- monoclinic arsenic(III) selenide, Ar interstitial ($\mathrm{Ar_{i}}$): HSE06 hybrid DFT (remark: the carriers may be the host's own; a lower state may be missing; the guest may have taken a host atom's site; this method missed its lab check) transition level (2+/0) above E$_{v}$ 0.37 eV, transition level (2+/0) below E$_{c}$ 1.67 eV